## tetragonal CoScSi (space group P4/nmm), on the lattice of LuCoSi
WC results
density of states within about 0.2 eV of the Fermi energy: 0.708 states/eV per atom

## orthorhombic potassium aurate(III) (space group Cmcm), -0.75% biaxial strain in the (001) plane
GGA-PBEsol results
ε_s: 6.2

## tetragonal HfTiCN (space group I-4m2)
GGA-PBEsol results
bulk modulus B: 268 GPa

## AgAsCO (space group P21/m)
DFT-LDA results
cell volume per atom: 18.7 Å3/atom